First-principles data

Ba4Mg3Al5 (P63/mmc) by r2SCAN+rVV10 -> shear modulus G 23 GPa, Young's modulus E 55 GPa
Ba4GaTaO8 (Cmmm, No. 65) by r2SCAN -> shear modulus G 50 GPa, Young's modulus E 130 GPa
ZrMoSb4 (Cm, No. 8) by r2SCAN -> shear modulus G 65 GPa, Young's modulus E 159 GPa
BaCu2Ga (R-3m, No. 166) by r2SCAN -> shear modulus G 23 GPa, Young's modulus E 60 GPa
TbRhCd2 (Cmcm, No. 63) by r2SCAN+rVV10 -> shear modulus G 31 GPa, Young's modulus E 84 GPa
half-Heusler YNiSb by r2SCAN -> shear modulus G 61 GPa, Young's modulus E 152 GPa
Ca7In3O2 (Cmmm, No. 65) by r2SCAN -> shear modulus G 36 GPa, Young's modulus E 86 GPa
CaCu5-type NdPt5 by r2SCAN -> shear modulus G 81 GPa, Young's modulus E 213 GPa
copper selenophosphate (I-42m, No. 121) by r2SCAN+rVV10 -> shear modulus G 30 GPa, Young's modulus E 80 GPa
ordered Sc0.5Al0.5N (Pmc2_1, No. 26) by r2SCAN+rVV10 -> shear modulus G 53 GPa, Young's modulus E 142 GPa
MoCd7Sn8Sb8As8 (P1, No. 1) by r2SCAN+rVV10 -> shear modulus G 21 GPa, Young's modulus E 56 GPa
Fe3Co4Al (Im-3m, No. 229) by r2SCAN -> shear modulus G 121 GPa, Young's modulus E 302 GPa
ZrRhSi (Pnma, No. 62) by r2SCAN -> shear modulus G 104 GPa, Young's modulus E 263 GPa
skutterudite Sn3Ir2S3 (R-3) by r2SCAN -> shear modulus G 67 GPa, Young's modulus E 168 GPa
InGa5N6 (P3m1) by r2SCAN -> shear modulus G 99 GPa, Young's modulus E 252 GPa
La2NiBi4 (P-4m2, No. 115) by r2SCAN -> shear modulus G 30 GPa, Young's modulus E 77 GPa